Crystal & Space group & System & Method & Remark & Result \\
\hline
ScZrRuGa (110) surface & P4mm & 11.5 Å thick & r2SCAN meta-GGA & - & average nearest-neighbour interatomic distance 2.762 Å; slab thickness between the outermost nuclei 9.612 Å; minimum distance between any two atoms 2.586 Å \\
PdTl2F6 & P-3m1 & (10-11) surface, 10.4 Å film & HSE06 hybrid DFT & - & calculated smallest valence-to-conduction band gap at the same k-point 3.752 eV \\
La2ZnGe & Fm-3m & Ca substituting for La, 1 in 16 & HSE06 hybrid DFT & - & density of states within about 0.4 eV of the Fermi energy 0.521 states/eV per atom \\
CdSnCl$_{6}$ & R-3 & - & MACE-MPA-0 (machine-learned potential) & - & single-crystal elastic constant C44 13.72 GPa; ν$_{VRH}$ 0.219; longitudinal sound velocity v$_{l}$ (polycrystalline) 3.007 km/s; polycrystalline shear wave velocity 1.805 km/s; Debye temperature Θ$_{D}$ from the average sound velocity 197.9 K \\
NaAlSe$_{2}$ (100) surface & I4/mcm & 3.8 Å thick & r2SCAN meta-GGA & - & ionization potential 6.18 eV \\
AuCuSn$_{2}$ (11-20) surface & R-3 & 3.7 Å thick & GGA-PBEsol & - & E$_{vac}$ − E$_{F}$ 4.41 eV \\
Ag$_{5}$Al (10-10) surface & P-3m1 & 10.0 Å thick & HSE06 hybrid DFT & doubtful: it includes the strain energy of another functional's geometry & surface energy 0.84 J/m² \\
CsCl-type IrAl & - & bismuth replacing aluminum, sublattice concentration 1/16 & HSE06 hybrid DFT & - & substitution energy E$_{sub}$ 6.87 eV \\
CuAl$_{2}$O$_{4}$ spinel & - & Cu-site Fe (FeCu), on 1 of 4 sublattice sites & PBEsol+DMFT & - & highest long-lived on-site d-electron moment in the paramagnetic (PM) phase 3.754 Bohr magnetons; largest unscreened (instantaneous) d-shell local moment 3.782 Bohr magnetons \\
MgHg$_{2}$Te$_{3}$ (010) surface & Imm2 & 6.9 Å thick & PBEsol+D3(BJ) & doubtful: it includes the strain energy of another functional's geometry & surface energy 0.44 J/m² \\
SrPt$_{4}$ZnSb & P-1 & neutral Pt interstitial (Pt$_{i}$), 42-site supercell, all Δμ = 0 relative to the elemental phases & PET-MAD-S 1.6 (machine-learned potential) & - & defect formation enthalpy ΔH$_{f}$ 2.07 eV \\
Ca$_{2}$Mg$_{3}$Y (110) surface & P4/mmm & 10.8 Å thick & GGA-PBEsol & - & calculated bandgap energy 0.00 eV \\
ZnHg2Te3 & Cmc21 & - & Stillinger-Weber (force field) & - & polycrystalline shear wave velocity 1.472 km/s; Debye temperature Θ$_{D}$ from the average sound velocity 155.4 K \\
NiSi & Pmmn & Si-site In (InSi), on 1 of 16 sublattice sites & r²SCAN+SOC & - & density of states within about 0.4 eV of the Fermi energy 0.247 states/eV per atom \\
LiLuSTe (11-20) surface & P3m1 & 12.2 Å thick & GGA-PBEsol & - & ionization potential 5.08 eV \\
YScCu$_{2}$O$_{4}$ & P-3m1 & - & HSE06 hybrid DFT & - & formation energy -2.51 eV atom⁻¹ \\